Computed values

Q: What does HSE06@PBE give for rocksalt KCl?
A: The theoretical band gap is 6.59 eV.
In experiments on it, the band gap is 8.5 eV (rock-salt, approximate).

Task: estimate the WC result for griceite (LiF) (ε_biax = +2% in the (111) plane).
Answer: energy relative to the unstrained cell 2.710 meV/atom and mean in-plane stress, positive in tension 3.092 GPa

Task: estimate the r²SCAN result for tetragonal TaTiNbN3 in I4mm, No. 107.
Answer: density 9.761 g/cm³, mean distance to the nearest neighbour 2.134 Å, lattice constant a 3.081 Å, lattice constant c 13.04 Å and mean distance from the Ta site to its 6 nearest neighbours 2.178 Å

Task: estimate the PBE result for body-centered cubic V.
Answer: density of states within about 0.4 eV of the Fermi level 1.635 states/eV per atom

Q: What does PBEsol give for trigonal ordered Sn0.25Si0.75 in P3m1, No. 156 (ε_biax = -1% in the (0001) plane)?
A: The elastic Debye temperature is 382.8 K.

Task: estimate the LDA result for tetragonal LaRu2Si2 in I4/mmm, No. 139.
Answer: density of states within about 0.2 eV of the Fermi level 0.431 states/eV per atom

Task: estimate the PBE result for cubic BAs.
Answer: mean electron mass 0.30 m_e

Q: What does PBE give for cubic W7Ta in Pm-3, No. 200?
A: The energy of formation is 0.10 eV/atom.